Computed values

r²SCAN run on Ti2Hf2N3(001) slab (C2/m, No. 12), 5.1 Å thick film finished: density of states within about 0.2 eV of the Fermi energy = 0.748 states/eV per atom